DFT results

| crystal | space group | case | method | remark | result |
|---|---|---|---|---|---|
| ordered Si<sub>0.5</sub>Ge<sub>0.5</sub> | R-3m, No. 166 | +3% [11-20] uniaxial strain, lateral dimensions fixed | Tersoff (force field) | - | strain energy 9.762 meV per atom; uniaxial stress σ (positive in tension) 4.819 GPa |
| Mg<sub>5</sub>ZnO<sub>6</sub> | P2/m, No. 10 | [001] axis strained uniaxially by -1.2% | rigid-ion Morse (force field) | - | strain energy 1.117 meV per atom; uniaxial stress σ (positive in tension) -3.162 GPa |
| rutile titania | - | (110) plane strained biaxially by +1.2% | rigid-ion Morse (force field) | - | strain energy 4.710 meV per atom; average in-plane normal stress (+ tensile, − compressive) 5.875 GPa |
| ordered BiSbSe<sub>1.5</sub>Te<sub>1.5</sub> | R3m, No. 160 | (0001) plane strained biaxially by -1% | PBE+D4 | - | strain energy 1.507 meV per atom; average in-plane normal stress (+ tensile, − compressive) -0.817 GPa |
| sinoite (disilicon dinitride oxide) | - | (001) plane strained biaxially by -2% | MACE-MPA-0 (machine-learned potential) | - | strain energy 9.165 meV per atom; average in-plane normal stress (+ tensile, − compressive) -5.719 GPa |
| In<sub>3</sub>NPAs | Imm2, No. 44 | applied [010]–[001] shear of +2.25% | PET-MAD-S 1.6+D3(BJ) (machine-learned potential) | - | strain energy 1.686 meV per atom; shear stress 1.028 GPa |
| magnesium tin nitride | R3m, No. 160 | +3% [0001] uniaxial strain, lateral dimensions fixed | PBE | - | strain energy 8.215 meV per atom; uniaxial stress σ (positive in tension) 6.043 GPa |
| Co<sub>2</sub>NiSi<sub>6</sub> | P-3m1, No. 164 | (11-20) plane strained biaxially by +2.4% | MACE-MPA-0 (machine-learned potential) | - | strain energy 13.46 meV per atom; average in-plane normal stress (+ tensile, − compressive) 6.408 GPa |
| Cs<sub>4</sub>HfSnCl<sub>12</sub> | R-3m, No. 166 | (10-10) plane strained biaxially by +3% | PBEsol | - | strain energy 2.779 meV per atom; average in-plane normal stress (+ tensile, − compressive) 0.531 GPa |
| MgNiH<sub>2</sub> | P4/mmm, No. 123 | ε<sub>biax</sub> = +3% in the (001) plane, all other strains zero | PBE | doubtful | strain energy 13.20 meV per atom |
| SrCuZnGe<sub>2</sub> | I-4m2, No. 119 | (001) plane strained biaxially by +0.75% | PET-MAD-S 1.6 (machine-learned potential) | - | strain energy 0.817 meV per atom; average in-plane normal stress (+ tensile, − compressive) 0.927 GPa |
| Li5NCl2 | R-3m | -1.5% uniaxial strain along [1-100] | PET-MAD-S 1.6 (machine-learned potential) | - | strain energy 0.818 meV per atom; uniaxial stress σ (positive in tension) -1.309 GPa |
| Ca<sub>3</sub>Pb | Pm-3m, No. 221 | [001] axis strained uniaxially by -1.6% | r2SCAN | - | strain energy 1.546 meV per atom; uniaxial stress σ (positive in tension) -0.972 GPa |
| Cd3SeTe2 | C222 | -4.5% biaxial strain in the (100) plane | MACE-MPA-0 (machine-learned potential) | - | strain energy 25.71 meV per atom; average in-plane normal stress (+ tensile, − compressive) -2.897 GPa |
| rutile GeO2 | P42/mnm | -1.5% uniaxial strain along [001] | PBEsol | - | strain energy 2.933 meV per atom; uniaxial stress σ (positive in tension) -6.552 GPa |
| wurtzite aluminum nitride | P6<sub>3</sub>mc, No. 186 | [11-20] axis strained uniaxially by -0.75% | PET-OMat-S (machine-learned potential) | - | strain energy 0.620 meV per atom; uniaxial stress σ (positive in tension) -2.495 GPa |
| Cd2AsBr | P3m1 | +1% biaxial strain in the (0001) plane | PBEsol | - | strain energy 1.440 meV per atom; average in-plane normal stress (+ tensile, − compressive) 0.865 GPa |
| Zr<sub>2</sub>Nb<sub>3</sub>CN<sub>4</sub> | Immm, No. 71 | (001) plane strained biaxially by -3% | MACE-MPA-0 (machine-learned potential) | - | strain energy 29.16 meV per atom; average in-plane normal stress (+ tensile, − compressive) -13.91 GPa |
| MgLa2Ge2 | P4/mbm | -3% uniaxial strain along [110] | PET-OMat-S (machine-learned potential) | - | strain energy 5.949 meV per atom; uniaxial stress σ (positive in tension) -2.430 GPa |
| elpasolite dipotassium sodium hexafluoroaluminate | - | (111) plane strained biaxially by -1.5% | PET-MAD-S 1.6 (machine-learned potential) | - | strain energy 1.952 meV per atom; average in-plane normal stress (+ tensile, − compressive) -1.593 GPa |
| Sn5S3Se7 | P3m1 | +3% biaxial strain in the (0001) plane, other dimensions held | r2SCAN+D3(BJ) | - | strain energy 19.39 meV per atom; average in-plane normal stress (+ tensile, − compressive) 3.888 GPa |
| ordered Sn<sub>0.4</sub>Ge<sub>0.2</sub>Si<sub>0.4</sub> | Imm2, No. 44 | [100] axis strained uniaxially by -1.2% | GFN1-xTB (tight binding) | - | strain energy 0.801 meV per atom; uniaxial stress σ (positive in tension) -0.787 GPa |
| GeBiSbS<sub>4</sub> | - | nanosheet, biaxial in-plane strain ε = +1% | MACE-MPA-0 (machine-learned potential) | - | strain energy 1.269 meV per atom; average in-plane stress (tensile positive) 1.029 N/m |
| In<sub>3</sub>PSb<sub>2</sub> | Imm2, No. 44 | [100] axis strained uniaxially by -0.75% | MACE-MPA-0 (machine-learned potential) | - | strain energy 0.318 meV per atom; uniaxial stress σ (positive in tension) -0.419 GPa |
| ScBa<sub>2</sub>NbO<sub>6</sub> | P4/mmm, No. 123 | (001) plane strained biaxially by +3% | PBEsol | - | strain energy 24.23 meV per atom; average in-plane normal stress (+ tensile, − compressive) 9.014 GPa |
| rutile iridium dioxide | - | (001) plane strained biaxially by -1.5% | PET-OMat-S (machine-learned potential) | - | strain energy 6.524 meV per atom; average in-plane normal stress (+ tensile, − compressive) -6.587 GPa |
| zinc-blende AlP | F-43m | +1% biaxial strain in the (110) plane | GFN1-xTB (tight binding) | - | strain energy 1.817 meV per atom; average in-plane normal stress (+ tensile, − compressive) 1.335 GPa |
| BaPCl | Cc, No. 9 | (001) plane strained biaxially by -1% | r2SCAN | - | strain energy 1.123 meV per atom; average in-plane normal stress (+ tensile, − compressive) -0.508 GPa |
| BaCu3O4 | Cmmm | +3% biaxial strain in the (001) plane, other dimensions held | LDA | doubtful | strain energy 30.83 meV per atom |
| LaAgO2 | P-6m2 | -4.5% biaxial strain in the (0001) plane | r2SCAN | doubtful: it includes the strain energy of another functional's geometry | strain energy 30.01 meV per atom |
| LaAgTi2O6 | P4/mmm | +3.6% biaxial strain in the (001) plane, other dimensions held | MACE-MPA-0+D3(BJ) (machine-learned potential) | - | strain energy 38.61 meV per atom; average in-plane normal stress (+ tensile, − compressive) 13.18 GPa |
| K<sub>4</sub>ZnBiAs | R3m, No. 160 | (10-10) plane strained biaxially by -0.5% | r2SCAN | - | strain energy 0.210 meV per atom; average in-plane normal stress (+ tensile, − compressive) -0.169 GPa |